Calculated properties

1. CH<sub>3</sub>C(CH<sub>3</sub>)NCCH<sub>2</sub> adsorbed on the Si-terminated CoSi<sub>2</sub>(111) surface: rev-vdW-DF2 (remark: this method missed its lab check) energy of formation from CH<sub>4</sub>(g), NH<sub>3</sub>(g) and H<sub>2</sub>(g) 4.64 eV